- GaInO4Zn (P2/m), Au_Ga, Ga and Zn ordered in rows, charge -1, spin 1/2, about Cs symmetry, nucleus: Zn with 5 O at 1.99 to 2.12 Å, 3.13 Å from the atom with the most spin, mean of 2 alike: HSE (remark: the isotropic part lacks core polarization) isotropic hyperfine coupling constant of ⁶⁷Zn -4.11 MHz, axial component (A∥ − A_iso)/2 of the ⁶⁷Zn hyperfine tensor 0.07 MHz
- the reaction CH3CH2I* → C2H5* + I* on Ru(0001) precovered with 4.9 C2H5 per nm², 1.02 nm² cell: rev-vdW-DF2 (remark: this method missed its lab check on clean surfaces' barriers; the layer has a lower arrangement that the search missed; the program warned about an electronic state; the search may have missed a lower arrangement of the layer) activation energy (Ea) relative to the adsorbed reactant state 0.42 eV, reverse barrier height, Eb,rev, from products at infinite separation on the surface 1.96 eV, transition-state energy relative to that on the clean surface, both referenced to the gas phase 0.90 eV
- gaseous ZnH(SiMe3), name: hydrido(trimethylsilyl)zinc: binary-encounter-Bethe (BEB) theory on G0W0 levels//ωB97X-D3(BJ) (remark: not checked against measurements) total electron-impact ionization cross section at 10 eV 0.309 Å², total electron-impact ionization cross section at 12 eV 1.08 Å², total electron-impact ionization cross section at 15 eV 3.00 Å², total electron-impact ionization cross section at 20 eV 7.06 Å², total electron-impact ionization cross section at 30 eV 12.5 Å², total electron-impact ionization cross section at 50 eV 16.4 Å²
- a-InGaO (In:Ga = 1:2), O atom (neighbours Ga at 1.86 Å (which has 4 O), Ga at 1.90 Å (5 O), In at 2.07 Å (5 O); 3.8 Å from the defect) at an O vacancy (charge 0; the missing O was bonded to 1 In and 2 Ga; nearest metals Ga at 1.7 Å, In at 1.8 Å, Ga at 2.4 Å, Ga at 3.4 Å and Ga at 3.4 Å), 1 eV line broadening, absolute energy scale set by the measured peak of ZnO: LAK with a full core hole on r²SCAN geometries (remark: such values missed their lab check; a learned potential made the glass; it may ionize in a larger cell) oxygen K-edge photoabsorption onset (defined by σ reaching 0.25 Mb) 532.66 eV, center of gravity of the O K-edge absorption from 528 to 548 eV 538.89 eV, position of the only O K-edge absorption peak 536.4 eV
- bare Si(100) in the p(2×2) buckled-dimer reconstruction, N atom (bonded to 2 H and C, and to Si of the surface) of intact adsorbed EtNH2, surface coverage 0.85 nm⁻²: r²SCAN+rVV10 interatomic distance between bonded N and H atoms 1.02 angstrom, interatomic distance between bonded N and C atoms 1.49 angstrom, r(N_ads–Si_surf) 1.93 angstrom, z − z(top heavy atom of the adsorbate-free surface) 1.3 angstrom
- pair of neutral Lu and Pb atoms in vacuum, energies in the center-of-mass system, collision at zero impact parameter, lowest state found: scalar-relativistic Hartree-Fock (remark: not checked against measurements) r_min(E = 300 eV) 1.024 angstrom, r_min(E = 1000 eV) 0.777 angstrom, r_min(E = 3000 eV) 0.587 angstrom
- reaction SiH2Cl2* → SiHCl2* + H* on Si-terminated IrSi(011) (axes b < a < c) precovered with 19.1 Ir per nm², supercell area of 1.57 nm²: rev-vdW-DF2 (remark: this method missed its lab check on clean surfaces' barriers; the saddle is mainly another motion than the bond's breaking) transition-state energy referenced to the vapour-phase reactant -0.64 eV
- wurtzite ZnO (P63mc), In on Zn's site next to a vacancy of O, net spin 0 μB at charge +3 and 1 μB at charge +2, in a metastable form at charge +2: HSE (remark: one charge is never the lowest (negative U); the pair isn't bound at some charges; one vibration describes it poorly; from an extrapolated curve; such barriers missed their lab check, and real ones can be far lower) classical thermal barrier for electron capture from the 1D configuration-coordinate model, starting charge state +3 0.07 eV, Eb (Marcus), electron capture, q = +3 0.01 eV, Marcus barrier for hole capture in charge state +2 0.03 eV
- interstitial H near the SiO2/Ge(001) interface, on the a-SiO2 side, 1.0 Å from interface 2, bonds: 1 O at charge +1, 1 Ge at charge -1: HSE (remark: one site in one model; a metastable level; its rebonding leaves an atom further out short of a bond; the H stays a proton, with its electrons on the stack's own atoms; its depth differs with its charge; this method missed its lab check) Et − Ev (0/-1), Ge 0.33 eV, depth of the (0/-1) transition level below the Ge conduction band edge 0.34 eV, 0/-1 trap level above the valence band edge of amorphous SiO2 4.06 eV, energy from the 0/-1 transition level up to the amorphous SiO2 CBM 3.41 eV
- β-N4Si3 (P63/m), Hf_Si-Mg_Si, charge -2, atom: Hf with 5 N at 1.89 to 2.70 Å, part of the defect: r²SCAN ground-state q_Bader(Hf) 2.27 e
- the reaction SiHCl3* → SiHCl2* + Cl* on Si-terminated CoSi2(111) precovered with 0.7 iPr-dad per nm², 1.49 nm² cell, iPr-dad: 1,4-diisopropyl-1,4-diazabutadiene: RPBE//rev-vdW-DF2 (remark: the reactant is unbound in this method, so this means little) activation energy (Ea) relative to the adsorbed reactant state 1.13 eV
- O-covered W(110) (0.50 ML, threefold sites, 2×1), O atom (in ClMoO2; bonded to Mo, and to 3 W of the surface) of reacted MoO2Cl2 (split into ClMoO2 (on W) and Cl (on W)), surface coverage 0.88 nm⁻²: r²SCAN ΔSCF on r²SCAN+rVV10 geometries (remark: not checked against measurements; other products may be lower) O 1s binding energy shift relative to O bonded to Mo in gas-phase MoO2Cl2 (work function of the adsorbate-free surface added) -2.59 eV, O 1s BE shift, initial-state part (adsorbate-free surface WF added, reference: O bonded to Mo in gas-phase MoO2Cl2) 0.18 eV, electronic relaxation part of the work-function-corrected oxygen 1s XPS shift vs. O attached to Mo in MoO2Cl2 vapour (Φ of the adsorbate-free surface added) -2.77 eV
- (111) face of bare gold, ordered monolayer of the carboxylic acid C12H25NO2 (R-COOH → RCOO* + ½ H2, R = 11-aminoundecyl), areal density 4.58 nm⁻², 1-molecule supercell: rev-vdW-DF2 (remark: this kind of calculation missed its lab check; without the herringbone reconstruction) monolayer thickness d between the uppermost atoms of the uncoated substrate and of the molecules, neglecting H 14.9 angstrom
- elementary step BH3* + Cl* ⟶ BH2* + HCl* on Cl-precovered Mo(321) at 7.2 Cl per nm², supercell area of 1.11 nm²: harmonic transition-state theory on r²SCAN+rVV10//rev-vdW-DF2 (remark: the same calculation in rev-vdW-DF2 missed its lab check on clean surfaces' barriers; the layer rearranges into a higher form than its reference, and a lower one may exist) log10 of the forward rate constant in site⁻¹ s⁻¹ at 200 °C and unit coverages -10.5, log10 of the forward rate constant in site⁻¹ s⁻¹ at 300 °C and unit coverages -6.2, log10 of the forward rate constant in site⁻¹ s⁻¹ at 400 °C and unit coverages -3.1, log10 kb (s⁻¹ per site, unit coverages) at 300 °C 6.5
- clean amorphous Al2O3 surface, one impact of a neutral 50 eV Ar atom, 0 K slab, normal-incidence trajectory whose line lies 0.83 Å from O 1.5 Å under the top and 1.21 Å from Al 1.9 Å under the top: r²SCAN molecular dynamics (remark: one trajectory, not a mean; a learned potential made the glass) final kinetic energy of the remaining atoms after 307 fs 12.49 eV, ΔE_pot at end of run (307 fs) 18.44 eV, final energy loss to the surrounding solid through damping after 307 fs 19.47 eV
- reaction AlCl2F* → AlClF* + Cl* on Al-terminated D023-ZrAl3(110): optB88-vdW//rev-vdW-DF2 (remark: this method puts whole depositions too far uphill) ΔEr (each adsorbed species calculated separately) 0.09 eV
- amorphous Ga-Zn oxide (Ga:Zn = 2:1), O atom (bonded to 2 Ga and 1 Zn; 2.85 Å from the defect) at interstitial H (charge -1; as a hydroxyl; nearest metals Ga at 2.4 Å, Zn at 2.6 Å, Zn at 2.7 Å, Zn at 3.1 Å and Ga at 3.2 Å): LAK on r²SCAN geometries (remark: such values missed their lab check; a learned potential made the glass; metals trap two of the electrons; the sign means little, as η is near 1) ¹⁷O quadrupolar coupling constant C_Q 4.48 MHz
- amorphous TiO2, reaction Ti-O + CH3OH → Ti-OCH3 + H-O of one molecule with one Ti-O bond, at one 1.97 Å bond picked as typical, with the attacked Ti bonded to 6 O, and the leaving O to 3 Ti at angles of 102° and 145° to the bond: r²SCAN on r²SCAN+rVV10 geometries (remark: the same calculation in r2SCAN+rVV10 missed its lab check on reaction energies; a learned potential made the glass; other bonds change too; the search is unsure in glasses with a metal; the attacked bond doesn't fully break) product-state energy with the free molecule plus empty glass as the zero of energy (negative = more stable) 3.23 eV
- cubic AsB, As_B-Si_B, ground-state structure at each charge state q: HSE (remark: the pair may not be bound; not checked against measurements) transition level ε(+/0) measured from the VBM 1.40 eV, rate of change with pressure of ET − EV for the (+1/0) level -10 meV/GPa, pressure derivative of the (+1/0) level depth below the conduction-band minimum 3 meV/GPa
- near-surface diffusion of atomic F into the Rh(100) slab, θ_F = 10.4 nm⁻² (6 atoms/cell), least-bound atom, IS: lowest subsurface minimum at depth ≤ 2.15 Å, FS: lowest minimum at depth 2.15–4.3 Å, rest of the adlayer still adsorbed: RPBE on rescaled rev-vdW-DF2 geometries (remark: not checked against measurements; metastable, as a structure with another adatom moved lies lower; the saddle leads to a state with a displaced host atom; the saddle leads to a state with another adatom moved; not the effective barrier, as the route passes a lower minimum that would trap the atom) saddle-point energy relative to the initial site, ZPE not included 2.40 eV
- AlN, Sc_Al-V_N, charge -1, spin 1, about Cs symmetry, nucleus: Sc with 3 N at 2.11 to 2.16 Å, part of the defect and with the most spin: r²SCAN on HSE06 geometries local spin population from Voronoi analysis 0.659 electrons
- polar Pca2₁ ZrO2 with anion-site N at 3.12% and charge-compensating O vacancies at 1.56% of the O sites, coherent with the polar phase's (001) plane at +2% biaxial strain, in its own energetically preferred orientation, Zr32O61N2 simulation cell: LDA (remark: not checked against measurements) total energy difference with respect to the Pca2_1 ferroelectric film -13.8 meV per formula unit
- α-AlF3 (01-12) surface with one additional AlF3 unit on it, reaction Al* + 3 F* + iPrOH(g) → AlF2(OiPr)(g) + HF(g) at the added Al atom (originally bonded to 5 F), 1.92 nm² supercell: RPBE//r²SCAN+rVV10 (remark: r2SCAN+rVV10 missed its lab check on which materials etch) total reaction energy per atom removed 2.35 eV
- adsorbate-free GaP(110), etch step CF3I(g) → CF2 (on 1 Ga) + F (on 1 Ga) + I (on 1 P) (CF3I breaking its C-I bond), 1.25 nm² supercell: rev-vdW-DF2//r²SCAN+rVV10 (remark: not checked against measurements) adsorption energy of the unreacted molecule (negative = exothermic) -0.58 eV, energy of reaction, separated reactants to product -0.39 eV
- reaction Mo((CH3)3CN)2(N(CH3)2)2* → Mo((CH3)3CN)2(N(CH3)2)* + N(CH3)2* on Si-terminated tetragonal MoSi2(112) precovered with 1.8 (CH3)3CN per nm², supercell area of 1.65 nm²: RPBE//rev-vdW-DF2 (remark: the surface itself rearranges; the barrier may be far too high, as the path may not begin at the reactant's lowest pose; the layer rearranges into a higher form than its reference, and a lower one may exist; the reactant is unbound in this method, so this means little) activation energy (Ea) relative to the adsorbed reactant state 0.96 eV
- AsGa, Au_Ga, net spin moment: 2 μB for charge 0, 1 μB for charge -1: HISS (remark: the spin is unsure; such barriers missed their lab check, and real ones can be far lower) Eb (Marcus), electron capture, q = 0 2.19 eV, Marcus barrier for hole capture in charge state -1 0.23 eV
- a-GaZnO (Ga:Zn = 1:5), O atom (bonded to 1 Ga and 3 Zn at 1.88 to 2.15 Å), defect-free quenched configuration #7: r²SCAN (remark: such values missed their lab check; a learned potential made the glass) ¹⁷O quadrupolar coupling constant C_Q -2.01 MHz, quadrupolar asymmetry parameter ηQ 0.82
- hydroxylated (-111) surface of monoclinic HfO2, with 2.3 terminal and 2.3 bridging OH per nm², after 4.6 OH per nm² have been exchanged for F, one impact of a neutral 25 eV Ar atom, incident along the surface normal, aim point 0.1 Å from the topmost Hf, trajectory 1.88 Å from F (0.6 Å above the top) and 0.10 Å from Hf (0.4 Å below the top), T = 0 K: r²SCAN molecular dynamics (remark: one trajectory, not a mean) max. Ar depth relative to the highest host atom (positive below, negative above) -1.12 angstrom, nearest approach of the impinging particle to any fluorine atom 2.09 angstrom, nearest approach of the impinging particle to any hafnium atom 1.56 angstrom, nearest approach of the impinging particle to any oxygen atom 2.42 angstrom
- 4H-CSi (P63mc), vanadium incorporated on the silicon sublattice complexed with interstitial carbon, 4H polytype, charge 0, spin 1/2, on the quasi-cubic site of Si, about Cs symmetry, nucleus: C with 1 C at 1.34 Å, 1 Si at 1.75 Å and 1 V at 1.87 Å, part of the defect, 1.87 Å from the atom with the most spin: PBEsol on HSE06 geometries isotropic ¹³C hyperfine coupling constant 5.58 MHz, ¹³C anisotropic hyperfine parameter b (A∥ = a + 2b) 16.0 MHz, local spin population from Voronoi analysis 0.172 electrons
- an In vacancy near the interface of Al2O3 on cation-terminated In0.5Ga0.5As(001), 9.3 Å into the In0.5Ga0.5As from interface 2, the lower cation-terminated (001) face of In0.5Ga0.5As against Al2O3, at a site bonded to 4 As: r²SCAN (remark: one site in one model; a metastable level in HSE06; the same calculation in HSE06 missed its lab check) Fermi level position above the In0.5Ga0.5As VBM where the stable charge state changes between -1 and -2 0.18 eV
- the reaction SiH2I2* → SiH2I* + I* on Si-terminated NiSi2(111) precovered with 1.7 PF3 per nm², 1.15 nm² cell: r²SCAN+rVV10//rev-vdW-DF2 (remark: the same calculation in rev-vdW-DF2 missed its lab check on clean surfaces' barriers; any barrier to entering the layer is left out; only an estimate, as no saddle converged) transition-state energy referenced to the vapour-phase reactant -0.37 eV
- stack of α-In2Se3 (fourfold side up), α-In2Se3 (fourfold side down) and α-In2Se3 (fourfold side down) (bottom to top) in AcBbA BaAcB AbBcA stacking, atomic planes listed from the bottom, A/B/C for anions and a/b/c for cations: rev-vdW-DF2 (remark: not checked against measurements; rough, as the gap is nearly or fully closed; sensitive to the choice of valence shells) interlayer binding energy per interface 16.28 meV/Å²